Calculated properties

dissociation of adsorbed CHNH into adsorbed HCN and H on Ru(0001); r²SCAN+rVV10//rev-vdW-DF2 (remark: not checked against measurements); surface reaction energy ΔE, each adsorbate in its own cell -0.15 eV
surface step N<sub>2</sub>H<sub>4</sub>* + O* → NH<sub>2</sub>NH* + OH* on the (110) face of molybdenum; rev-vdW-DF2 (remark: not checked against measurements); surface reaction energy ΔE, each adsorbate in its own cell -0.13 eV
stepped H-terminated 4H-SiC(0001) surface with bilayer-high steps, reaction H* + H* → H2(g) (recombinative desorption) at an atom of a step's edge and the lower terrace's nearest (C-H and Si-H), 2.62 nm² cell; rev-vdW-DF2//r²SCAN+rVV10 (remark: not checked against measurements); reaction energy to the separated products 3.59 eV; reaction energy, final state = products on the surface before desorption 3.53 eV; energy required to desorb the gaseous product 0.06 eV
amorphous HfO<sub>2</sub> with 6.7 OH/nm², reaction Hf(NEtMe)4 → HfC12H32N4(H)* (in which the surface's O-H bond parts, with what it took from the surface in brackets; Hf(NEtMe)4 = tetrakis(ethylmethylamido)hafnium) at a full inhibitor layer of (dimethylamino)trimethylsilane (bound by SiMe3(NMe2) + H* → SiC3H9* + C2H7N; 2.5 per nm²), less one molecule per cell,, 1.19 nm² cell; ωB97M-V//r²SCAN+rVV10 (remark: not checked against measurements; a product has no bond to the surface, and might desorb; one patch of a glass that a learned potential made); final-state energy with products adsorbed, relative to reactants at infinite separation -1.12 eV
otherwise H-covered Si(001) with a (2×1) reconstruction, reaction BH2* + H* → BH* + H2(g) (elimination from an adsorbed fragment; the group's H leaves with the other site's H) at the two atoms of one dimer (Ge-BH2 and Ge-H), 2.36 nm² cell; RPBE//r²SCAN+rVV10 (remark: not checked against measurements; other bonds change too; the initial surface has a lower form; the surface rearranged as it relaxed); reaction energy to the separated products 0.98 eV; reaction energy, final state = products on the surface before desorption 1.00 eV
the reaction Rh(acac)3* → Rh(CH3C(O)CHC(CH2)O)(acac)2* + H* on Rh(211), acac: acetylacetonate; rev-vdW-DF2 (remark: this method puts whole depositions too far uphill); surface reaction energy ΔE, each adsorbate in its own cell -1.73 eV
the reaction Al(acac)(CH3)2* → Al(acac)(CH3)* + CH3* on Al/Co-terminated CoAl(110), acac: acetylacetonate; r²SCAN+rVV10//rev-vdW-DF2 (remark: this method puts whole depositions too far uphill; the program warned about an electronic state; the slab's lower magnetic state isn't used); surface reaction energy ΔE, each adsorbate in its own cell -0.41 eV
amorphous SiBCN with 8% H (modelled as Si28B24N54C8H10), reaction Si-N + HF → Si-F + H-N of one molecule with one Si-N bond, at one 1.78 Å bond picked as typical, with the attacked Si bonded to 4 N, and the leaving N to 3 Si at angles of 111° and 122° to the bond; r²SCAN on r²SCAN+rVV10 geometries (remark: the same calculation in r2SCAN+rVV10 missed its lab check on reaction energies; the glass is a bond-switching model; this glass's gap and easiest reactions may be those of defects); energy of reaction from the separated gas molecule and glass, negative when energetically favored -0.65 eV
Cu<sub>2</sub>O(100) with 5.6×10¹⁴ cm⁻² bridging OH (copper native oxide model), reaction O-H* + Ti(NMe2)4 → O-Ti(NMe2)3* + HNMe2 (Ti(NMe2)4 = tetrakis(dimethylamido)titanium), 1.43 nm² cell; rev-vdW-DF2//r²SCAN+rVV10 (remark: not checked against measurements); final-state energy with products adsorbed, relative to reactants at infinite separation -1.35 eV; ΔE<sub>rxn</sub> (separated reactants → separated products) -1.39 eV; energy of desorption of the volatile product -0.04 eV
N(CH<sub>3</sub>)<sub>2</sub> detachment step on Al–Rh-terminated RhAl(110) (AlCp(N(CH<sub>3</sub>)<sub>2</sub>)2* → AlCp(N(CH<sub>3</sub>)<sub>2</sub>)* + N(CH<sub>3</sub>)<sub>2</sub>*); RPBE//rev-vdW-DF2 (remark: this method puts whole depositions too far uphill); surface reaction energy ΔE, each adsorbate in its own cell -0.57 eV
the reaction CHNH* → CH* + NH* on Cu(111); rev-vdW-DF2 (remark: not checked against measurements); surface reaction energy ΔE, each adsorbate in its own cell 0.78 eV
surface reaction CH<sub>3</sub>CH(CH<sub>3</sub>)CH<sub>3</sub>_ads → CH<sub>3</sub>CH(CH<sub>2</sub>)CH<sub>3</sub>_ads + H_ads on IrAl(110), Al/Ir termination; rev-vdW-DF2 (remark: not checked against measurements); surface reaction energy ΔE, each adsorbate in its own cell 0.05 eV
elementary step TiF<sub>2</sub>* + H* → TiF* + HF* on C49-phase TiSi<sub>2</sub>(021) with Si termination (axis order a < c < b); rev-vdW-DF2 (remark: this method puts whole depositions too far uphill; the surface itself rearranges); surface reaction energy ΔE, each adsorbate in its own cell 1.49 eV
elementary step SiHBr<sub>2</sub>* + * → SiHBr* + Br* on Mo<sub>3</sub>Si(110) with Si termination; RPBE//rev-vdW-DF2 (remark: not checked against measurements); surface reaction energy ΔE, each adsorbate in its own cell -0.27 eV
W(110) with 0.9 Br per nm² on its terrace, etch step *W + *Br → WBr(g) (the W is an adatom, and takes Br from the terrace), 1.13 nm² cell; r²SCAN+rVV10 (remark: not checked against measurements; the open-shell product is less sure); reaction energy to the separated products 7.32 eV; E<sub>des</sub>(product) 6.96 eV; desorption energy of the gaseous product from its lowest adsorbed form found 7.14 eV
conversion of cyclo[CH(SiH)CHCHCHCH]* to cyclo[CH(Si)CHCHCHCH]* + H* over IrSi(011) (Si-terminated, axes chosen so that b < a < c); RPBE//rev-vdW-DF2 (remark: not checked against measurements); surface reaction energy ΔE, each adsorbate in its own cell -0.02 eV
splitting of Al(C<sub>2</sub>H<sub>5</sub>)I* into AlI* and C<sub>2</sub>H<sub>5</sub>* on Al-terminated γ-TiAl(110); optB88-vdW//rev-vdW-DF2 (remark: this method puts whole depositions too far uphill); surface reaction energy ΔE, each adsorbate in its own cell 0.32 eV
amorphous Al<sub>2</sub>O<sub>3</sub> with 7.2 OH/nm², reaction [C4H12NSi]* + Mo(cht)(CO)3 → [C4H12NSi]Mo(cht)(CO)2* + CO (Mo(cht)(CO)3 = tricarbonyl(cycloheptatriene)molybdenum) at a full inhibitor layer of bis(dimethylamino)dimethylsilane (bound by SiMe2(NMe2)2 + H* → SiC4H12N* + C2H7N; 1.8 per nm²), less one molecule per cell,, 1.11 nm² cell; ωB97M-V//r²SCAN+rVV10 (remark: not checked against measurements; one patch of a glass that a learned potential made; the slab has a lower form); ΔE<sub>rxn</sub> (separated reactants → separated products) 0.24 eV
amorphous SiO<sub>2</sub> with 4.1 OH/nm², reaction O-[C4H12NSi]* + HfCp2Me2 → O-Hf(C5H5)2Me* + [C4H12NSi]Me (HfCp2Me2 = bis(cyclopentadienyl)dimethylhafnium) at a full inhibitor layer of bis(dimethylamino)dimethylsilane (bound by SiMe2(NMe2)2 + H* → SiC4H12N* + C2H7N; 2.1 per nm²), 1.45 nm² cell; ωB97M-V//r²SCAN+rVV10 (remark: not checked against measurements; one patch of a glass that a learned potential made; the slab has a lower form); final-state energy with products adsorbed, relative to reactants at infinite separation -1.11 eV; ΔE<sub>rxn</sub> (separated reactants → separated products) -0.44 eV
the reaction CCOH* → CCO* + H* on Ir(211); optB88-vdW//rev-vdW-DF2 (remark: not checked against measurements); surface reaction energy ΔE, each adsorbate in its own cell -0.14 eV
surface reaction AlI* ⟶ Al* + I* on the Al/Sc-terminated Al<sub>3</sub>Sc(111) slab; rev-vdW-DF2 (remark: this method puts whole depositions too far uphill); surface reaction energy ΔE, each adsorbate in its own cell -0.26 eV
adsorbate-free Si(100)-p(2×2), buckled dimers, etch step (*Si)2(*SiI)SiI → (*Si)2SiI2 + *Si (I moving from its neighbour; once the site has reacted with 1 I2), 1.18 nm² cell; r²SCAN+rVV10 (remark: not checked against measurements; other bonds change too); reaction energy (to the product, at the best site found) 2.53 eV
loss of CH<sub>3</sub> from Al(CH<sub>3</sub>CH(CH<sub>2</sub>)CH<sub>3</sub>)(CH<sub>3</sub>)* to give Al(CH<sub>3</sub>CH(CH<sub>2</sub>)CH<sub>3</sub>)* and CH<sub>3</sub>* on the Al-terminated (110) surface of Al<sub>3</sub>Ta; RPBE//rev-vdW-DF2 (remark: this method puts whole depositions too far uphill); surface reaction energy ΔE, each adsorbate in its own cell 0.08 eV
amorphous Ta<sub>2</sub>O<sub>5</sub> with 4.7 OH/nm², reaction [C5H7O2]* + Hf(NMe2)4 → NMe2* + [C5H7O2]Hf(NMe2)3* (Hf(NMe2)4 = tetrakis(dimethylamido)hafnium) at a full inhibitor layer of acetylacetone (enol) (bound by Hacac + OH* → C5H7O2* + H2O; 3.1 per nm²), less one molecule per cell,, 1.27 nm² cell; HSE06-D3(BJ)//r²SCAN+rVV10 (remark: not checked against measurements; one patch of a glass that a learned potential made; other bonds change too; the slab has a lower form); final-state energy with products adsorbed, relative to reactants at infinite separation -2.02 eV